DFT results

compound, symmetry, system, method, remark, result
gas-phase dissociative electron attachment e⁻ + SiH(NsBu2) → Si(NsBu2) + H⁻, -, -, B2GP-PLYP-D3(BJ)//ωB97X-D3(BJ), not checked against measurements, thermochemical threshold at 0 K 2.66 eV
Mo, Im-3m, "free-standing 0.44 nm diameter [100] nanowire, 3 atoms per repeat", r²SCAN, "partly reconstructed from the ideal cut; magnetic here, unlike the bulk, perhaps spuriously", density of states at the Fermi level 0.359 states/(eV atom)
"aqueous InCl2(H2O)-AsH2 + OH⁻ reaction (In–As cleavage, InAs cluster model)", -, "hydrolysis reaction, 3 additional explicit waters, etchant concentration 1 mol/L", ωB97M-V/SMD//B3LYP-D4, this method missed its lab check; includes the metal's uptake of water; the metal may hold too few waters, "Gibbs energy change ΔG for forming the prereaction complex from the separated reactants at 25 °C -41.2 kJ mol⁻¹; Gibbs energy of the first transition state relative to the separated reactants (3 H transfers, 25 °C) 73.6 kJ/mol; ΔG(intermediate) vs. separated reactants (bond intact, no new ligand on the metal except H2O, 25 °C) 7.6 kJ mol⁻¹; Gibbs free energy of TS2 (In–As bond cleavage) relative to the separated reactants at 25 °C 8.2 kJ mol⁻¹; Gibbs free energy change from the separated reactants to the product complex at 25 °C 1.1 kJ mol⁻¹"
ZnMe2 adsorbed on bare monoclinic ZrO2(-111), -, "undissociated, 0.75 molecules/nm²", HSE06-D3//r2SCAN+rVV10, not checked against measurements, adsorption energy (negative if bound) -1.30 eV